Q: What does harmonic transition-state theory on r²SCAN+rVV10//rev-vdW-DF2 give for cyclo[C(CH₃)CCCHCH(O)]* → cyclo[C(CH₂)CCCHCH(O)]* + H* on Ir(100) (remark: the same calculation in rev-vdW-DF2 missed its lab check on barriers)?
A: The lg(k_fwd/s⁻¹) at 200 °C is 6.7, the lg(k_fwd/s⁻¹) at 300 °C is 7.8, the lg(k_fwd/s⁻¹) at 400 °C is 8.6 and the log10 kb (s⁻¹ per site, unit coverages) at 300 °C is 5.6.

Q: What does harmonic transition-state theory on r²SCAN+rVV10//rev-vdW-DF2 give for CH₃CH* → CH₃* + CH* on Rh(100) (remark: the same calculation in rev-vdW-DF2 missed its lab check on barriers)?
A: The lg(k_fwd/s⁻¹) at 200 °C is 2.7, the lg(k_fwd/s⁻¹) at 300 °C is 4.6, the lg(k_fwd/s⁻¹) at 400 °C is 5.8 and the log10 kb (s⁻¹ per site, unit coverages) at 300 °C is -0.8.

Q: What does harmonic transition-state theory on optB88-vdW//rev-vdW-DF2 give for the reaction NH3* + F* → NH2* + HF* on Ru(0001) precovered with 11.8 F per nm² (1.02 nm² cell) (remark: the same calculation in rev-vdW-DF2 missed its lab check on clean surfaces' barriers)?
A: The lg(kf/s⁻¹) at 200 °C, site-normalised, unit coverages is -3.5, the lg(kf/s⁻¹) at 300 °C, site-normalised, unit coverages is -0.6 and the lg(kf/s⁻¹) at 400 °C, site-normalised, unit coverages is 1.4.

Task: estimate the harmonic transition-state theory on r²SCAN+rVV10//rev-vdW-DF2 result for the reaction Mo(PhEt)2* → Mo(PhEt)* + PhEt* on Mo(110) precovered with 9.1 O per nm² (1.75 nm² cell, PhEt: ethylbenzene) (remark: the same calculation in rev-vdW-DF2 missed its lab check on clean surfaces' barriers; includes a transfer of charge that depends on the cell, and is probably overstated; the path may rise further; only an estimate, as no saddle converged; may be too fast, as any rise to the separated fragments isn't counted).
Answer: lg(k_fwd/s⁻¹) at 200 °C 5.6, lg(k_fwd/s⁻¹) at 300 °C 6.8 and lg(k_fwd/s⁻¹) at 400 °C 7.7